ωB97M-V//ωB97X-D3(BJ) predicts that the gas-phase dissociation Si(OMe)3(dmp) → Si(OMe)3 + dmp (dmp: 3-dimethylaminopropyl) (remark: not checked against measurements) has a bond cleavage energy at 0 K of 4.14 eV.
harmonic transition-state theory on optB88-vdW//rev-vdW-DF2 gives dissociation of adsorbed AlHF into AlH* and F* on Al-terminated ZrAl3(110) (D0₂₃ structure) (remark: the same calculation in rev-vdW-DF2 missed its lab check on barriers) a log10 kf(200 °C) in s⁻¹ of 8.5, a log10 kf(300 °C) in s⁻¹ of 9.3, a log10 kf(400 °C) in s⁻¹ of 9.9 and a log10 of the reverse rate coefficient in s⁻¹ per surface site at 300 °C, for unit coverages of the reacting species of 10.6.
r²SCAN with HSE06 band edges gives Ni on Ge's site in GeSi3 in P-4m2 (an ordered alloy) (remark: less sure for a partly filled d or f shell; this method missed its lab check) a (+/0) thermodynamic transition level above the valence band edge of 0.12 eV and a (+/0) thermodynamic transition level below the conduction band edge of 0.80 eV.
DD-RSH-CAM predicts that cobalt on the molybdenum site in 2H-MoSe2 in P6_3/mmc, hexagonal has a nearest-neighbour Co–Se distance, charge state 0 of 2.54 Å, a Co displacement from the ideal lattice site, charge state 0 of 0.11 Å, a nearest-neighbour Co–Se distance, charge state -1 of 2.54 Å, a Co displacement from the ideal lattice site, charge state -1 of 0.01 Å, a nearest-neighbour Co–Se distance, charge state -2 of 2.54 Å and a Co displacement from the ideal lattice site, charge state -2 of 0.03 Å.
r²SCAN molecular dynamics predicts that the recoil ejection of Si from the surface of Si(111), with one F on each top Si atom (kick along the outward normal to the Si atom, which has 4 Si-Si bonds to the surface and lies 2.36 Å below the highest atom, 1.15 nm² cell at 0 K, one trajectory after a recoil of 13.01 eV) has an attractive force drawing Si back to the surface after 5.8 fs of 3.57 eV/Å, an attractive force drawing Si back to the surface after 12.03 fs of 3.61 eV/Å, an attractive force drawing Si back to the surface after 17.71 fs of 4.39 eV/Å, an attractive force drawing Si back to the surface after 25.49 fs of 2.38 eV/Å, an attractive force drawing Si back to the surface after 34.48 fs of 1.99 eV/Å and an attractive force drawing Si back to the surface after 42.85 fs of 2.24 eV/Å.
transition-state theory on HSE06-D3(BJ)//r²SCAN+rVV10 predicts that the etch step (*Ge)(*GeH)2GeF + HF(g) + HF(g) → (*GeH)2GeF2 + *GeH + HF(g) (HF breaking the Ge-Ge back bond, with a second HF as the proton's relay) on H-covered Ge(110) with one adatom bound to each topmost Ge (1.36 nm² supercell) (remark: r2SCAN+rVV10 missed its lab check on barriers; the relay never takes the proton) has a common logarithm of the rate coefficient in s⁻¹ for crossing the barrier from the adsorbed state at 25 °C of -20.1, a common logarithm of the rate coefficient in s⁻¹ for crossing the barrier from the adsorbed state at 250 °C of -6.2 and a common logarithm of the rate coefficient in s⁻¹ for crossing the barrier from the adsorbed state at 600 °C of 1.1.
r2SCAN gives a Ga atom (bonded to 6 O; to 5 O without the defect; 2.61 Å from the defect) at interstitial H (charge -1; as a hydroxyl; nearest metals Zn at 2.2 Å, Ga at 2.6 Å, Ga at 2.7 Å, Ga at 2.8 Å and Ga at 2.9 Å) in Ga-Zn-O in the amorphous phase (Ga:Zn at. ratio 5:1) (remark: not checked against measurements; a learned potential made the glass; metals trap two of the electrons; includes a lasting rearrangement of the glass; without the cell's charged background, about 0.2 eV higher per unit of positive charge; with the core hole its sign may differ) a Ga 1s binding energy shift without final-state effects, relative to the Ga average in the defect-free film of -0.25 eV and a defect-induced initial-state shift in the Ga 1s binding energy of the same atom of -0.31 eV.
DD-PBE0 on HSE06 geometries predicts that rhodium on the hafnium site in baddeleyite-type HfO2 (charge +1, spin 1, about C1 symmetry, nucleus: O with 1 Rh at 1.84 Å and 2 Hf at 2.31 to 2.33 Å, 1.84 Å from the atom with the most spin) has an a_iso(¹⁷O) of -16.5 MHz, an anisotropic part b of the ¹⁷O hyperfine interaction (A∥ = a_iso + 2b) of -21.6 MHz and a N↑ − N↓ in the atom's Voronoi cell of 0.445 electrons.
PBEsol ΔSCF on r²SCAN+rVV10 geometries gives a surface Mo atom (bonded to O and 10 Mo, and to O of the adsorbate; 1.1 Å below the adsorbate-free surface's top heavy atom) beside reacted dicobalt hexacarbonyl tert-butylacetylene (rearranged) on Mo(110) surface with a 1/2 ML (2×1) oxygen overlayer in threefold sites (surface coverage 0.55 nm⁻²) (remark: its lab check passed, but had no case like this; other products may be lower) a Mo 3d5/2 binding energy (referenced to the Fermi level, calibrated to one measured line) of 228.21 eV and a XPS chemical shift of Mo 3d5/2 from the substrate component of 0.31 eV.
HISS gives a silicon dangling bond bonded to three N with P substituted for the silicon atom, near the interface of Si3N4 on the polar faces of Al0.25Ga0.75N (depth 1.0 Å in a-Si3N4 from interface 2 with the N face (000-1) of Al0.25Ga0.75N) (remark: one site in one model; the same calculation in HSE06 missed its lab check) a thermodynamic charge transition level ε(0/-1) referenced to the Al0.25Ga0.75N valence band maximum of 3.98 eV and a thermodynamic charge transition level ε(-1/-2) referenced to the Al0.25Ga0.75N valence band maximum of 4.38 eV.
rev-vdW-DF2 predicts that COOH adsorbed on Rh(111) precovered with hexafluoroacetylacetonate at 1.3 per nm² (1.57 nm² cell, hfac: hexafluoroacetylacetonate) (remark: this method missed its lab check on clean surfaces; the clean surface's cell may differ in width) has a coverage-induced change in adsorption energy from the clean surface (positive if weaker) of -0.19 eV.
optB88-vdW//rev-vdW-DF2 predicts that AlH2(dmap) adsorbed on Al-terminated Ni2Al3(10-11) (dmap: 1-dimethylamino-2-propoxide) (remark: the same calculation in rev-vdW-DF2 missed its lab check on binding energies) has a harmonic Gibbs free energy of adsorption at 10 Pa and 200 °C of -1.03 eV, a harmonic Gibbs free energy of adsorption at 10 Pa and 300 °C of -0.72 eV and a harmonic Gibbs free energy of adsorption at 10 Pa and 400 °C of -0.42 eV.
r²SCAN+rVV10 predicts that a shorted capacitor of polar (Pca21) ZrO2 (001) between W(110) electrodes (8 cation planes thick, bcc W strained to fit the film, abrupt single-domain model, polarization counted from cubic fluorite, with 1 O added for each outermost cation at its top interface) (remark: not checked against measurements; such voltages were far off in lab checks, mostly with the wrong sign) has an internal bias voltage at zero displacement field (top minus bottom electron barrier height) of -0.13 V.
PBEsol predicts that the Sigma 3 (111)[1-10] symmetric tilt grain boundary in RuAl of CsCl type (tension normal to the boundary at 0 K, lateral lattice fixed, 28-site bicrystal, minimum width 4.2 Å, boundary spacing 12 Å, 450 eV cutoff) (remark: not checked against measurements; usually a few % past an instability) has a theoretical strength σth (maximum normal stress in tension) of 29.6 GPa.
HSE06 predicts that Cr on Ti's site in anatase TiO2 in I41/amd (charge +2, spin 1, about Cs symmetry, nucleus: O with 2 Ti at 1.92 to 1.94 Å and 1 Cr at 2.06 Å, 2.06 Å from the atom with the most spin) (remark: a lower, rearranged state exists; the ground state is unsure) has a smallest-magnitude principal value of the ¹⁷O hyperfine tensor of 1.99 MHz, an oxygen-17 hyperfine interaction tensor eigenvalue with the middle absolute value of 4.58 MHz, a largest-magnitude principal value of the ¹⁷O hyperfine tensor of -6.28 MHz and a core spin-polarisation contribution to A_iso(¹⁷O) of 1.42 MHz.
r²SCAN ΔSCF on HSE06 geometries gives an O atom (bonded to 2 Si at 1.64 to 1.66 Å with an angle of 139°; 2.0 Å from the defect's centre; 0.1 Å into the Si from the Si/SiO2 interface at the channel's lower face) at a Si dangling bond (backed by two Si and one O) with added F (charge 0; 0.2 Å into the amorphous SiO2 from the Si/SiO2 interface at the channel's lower face) in a stack of HfO2/nitrided SiO2 bilayer on a (001)-oriented silicon substrate (remark: atoms' shifts narrowly missed their lab check; one small model of the interface) a XPS binding-energy shift of O 1s from the same atom's defect-free value of 0.16 eV.
rev-vdW-DF2 on r²SCAN+rVV10 geometries predicts that the reaction Si-Si + CH3OH → Si-OCH3 + H-Si of one molecule with one Si-Si bond in hydrogenated amorphous silicon, with 10% H (modelled as H12Si108) (at one 2.45 Å bond picked for a low transition state, with the attacked Si bonded to 1 H and 3 Si, and the leaving Si to 4 Si at angles of 109°, 119° and 122° to the bond) (remark: not checked against measurements; a learned potential made the glass; some cells of the glass have a lower form) has a pre-reactive complex energy relative to the separated reactants (free molecule and empty glass) of -0.53 eV.
LAK on r²SCAN geometries gives Zn2SnO4 (P4122) containing 7.7×10²⁰ cm⁻³ substitutional In on Zn sites (3.12% site fraction) (uncharged dopants in a regular array, each next to 6 oxygen atoms, r2SCAN lattice as before doping, point symmetry 2 at the dopant, SOC ignored) (remark: not checked against measurements; another form is close in energy, and other methods may prefer it) a shift caused by doping in the lowest of the levels split from the top of the valence band of -0.225 eV, a spectral weight of the lowest sublevel of the split valence band edge of 8 %, a doping-induced shift of the second-lowest VBM-derived level of -0.005 eV and a share of the valence-band-edge spectral weight in the second-lowest split level of 87 %.
HSE06 predicts that oxygen on the nitrogen site next to manganese on the gallium site in wurtzite GaN (charge +1, spin 2, about Cs symmetry, nucleus: Ga with 4 N at 1.94 to 1.98 Å, 3.13 Å from the atom with the most spin, mean of 2 alike) has a ⁶⁹Ga quadrupole coupling constant of 10.3 MHz, an EFG asymmetry parameter η of 0.55, a N↑ − N↓ in the atom's Voronoi cell of 0.002 electrons and a s-orbital spin population in the atom's PAW sphere of 0.002 electrons.
r2SCAN gives hydrogen at an interstitial site in zinc-blende GaSb in F-43m, cubic (net charge +1 e) (remark: such values missed their lab check, which had only other elements; one k-point can split like atoms by about 0.3 eV) an initial-state Ga 2p core-level shift ΔEB with respect to the perfect crystal for the atom at 4.6 Å from the defect centre of 0.22 eV.
binary-encounter-Bethe (BEB) theory on G0W0 levels//ωB97X-D3(BJ) gives gaseous Mg(OAc) (name: (acetato)magnesium) (remark: this method missed its lab check) a total electron ionization (EI) cross-section maximum of 10.6 Å².
binary-encounter-Bethe (BEB) theory on G0W0 levels//ωB97X-D3(BJ) predicts that gaseous ZrCl4(OMe2) (name: tetrachloro(dimethyl ether)zirconium) (remark: not checked against measurements) has a total electron ionization (EI) cross-section maximum of 25.5 Å² and an electron energy at the peak of the ionisation cross section of 72 eV.
PBEsol on HSE06 geometries predicts that Ca on Al's site next to Hf on Al's site in α-Al2O3 in R-3c (charge +2, spin 1, about C1 symmetry, nucleus: O with 3 Al at 1.87 to 1.94 Å, 1 O at 2.13 Å and 1 Ca at 2.14 Å, 5.83 Å from the atom with the most spin) has an a_iso(¹⁷O) of -22.9 MHz, an anisotropic part b of the ¹⁷O hyperfine interaction (A∥ = a_iso + 2b) of -30.1 MHz, a ¹⁷O nuclear quadrupole coupling e²Qq/h of -5.09 MHz and a N↑ − N↓ in the atom's Voronoi cell of 0.373 electrons.
PBE0-D3(BJ)//ωB97X-D3(BJ) predicts that the gas-phase dissociative ionization e⁻ + SbMe2(NEtMe) → SbMe2 + NEtMe⁺ (rearranged) + 2 e⁻ (remark: not checked against measurements) has an Eth (thermochemical, 0 K) of 7.37 eV.